Computed values

Q: What does G0W0 with spin-orbit coupling give for Ca3MgTe4 (space group P4/mmm)?
A: The computed E_g is 2.54 eV.

Q: What does HSE06 give for Ba16WGe16Si15 (space group R3)?
A: The computed E_g is 0.59 eV.

Task: estimate the r2SCAN result for Zr2GeTe (space group P63/mmc) (spin polarisation off).
Answer: computed E_g 0.00 eV

Task: estimate the HSE06 result for calcium tantalum oxynitride (space group Pmc21).
Answer: computed E_g 2.62 eV
In experiments on CaTaO2N (perovskite, Pnma), the band gap is 2.4 eV.

Q: What does HSE06 give for yttrium pyrogermanate (space group P21/c)?
A: The computed E_g is 5.76 eV.

Q: What does HSE06 give for Ga2Si2O7 (space group C2/m)?
A: The computed E_g is 5.69 eV.

Task: estimate the HSE06 result for marcasite-type ruthenium diarsenide.
Answer: computed E_g 0.95 eV
Experimentally, it has an optical gap of 0.8 eV (powder, 295 K, approximate, diffuse reflectance).

Q: What does HSE06 give for Sc16HfGe15O56 (space group R-3m)?
A: The computed E_g is 5.48 eV.